r2SCAN gives Cl solute at the Ru(0001)∥bcc-Ta(110) CSL interface (one solute per 0.76 nm² of interface, lattice-matched at 6:5 surface cells with a 19.5° twist, mismatch strain of 0.2% and -1.8% taken up by Ta) (remark: not checked against measurements; an idealized interface, with no sites tried inside the Ta) a segregation energy from a substitutional site in bulk Ru (negative if bound) (most stable site) of -1.58 eV.

r2SCAN gives an In atom (bonded to 6 O at 2.07 to 2.32 Å) in amorphous indium-gallium oxide (1:1 In:Ga) (pristine structure from quench run 5) (remark: such values missed their lab check, which had only other elements; a learned potential made the glass) a quadrupole coupling C_Q of ¹¹⁵In of -280 MHz and a field-gradient asymmetry η of 0.64.

HISS predicts that N replacing O (N_O) in A-type La2O3 (overall spin moment 1 μB when the defect charge is +2, 0 μB when it is +1) (remark: one charge is never the lowest (negative U); such values missed their lab check) has a relaxation energy (charge +2, from the geometry of charge +1) of 1.36 eV, a Huang Rhys factor (charge +2, from the geometry of charge +1) of 44, an effective phonon energy (charge +2, along the +2/+1 configuration coordinate) of 27 meV, a relaxation energy (charge +1, from the geometry of charge +2) of 1.30 eV, a Huang Rhys factor (charge +1, from the geometry of charge +2) of 45 and an effective phonon energy (charge +1, along the +2/+1 configuration coordinate) of 25 meV.

r2SCAN predicts that nitrogen segregated at the Cu(111)∥Ti(0001) coincidence interface (one solute per 0.66 nm² of interface, lattice-matched at 4:3 surface cells with a 30° twist, mismatch strain of -0.6% and -0.6% taken up by Ti) (remark: this method missed its lab check; an idealized interface, with no sites tried inside the Ti; a lower, rearranged form isn't counted; the conductor would break within itself first) has a Rice-Wang change in the work of separation per solute atom (negative if embrittling) (solute on the Ti fracture surface) of -0.94 eV and a change in the work of separation per area (solute on the Ti fracture surface) of -0.23 J/m².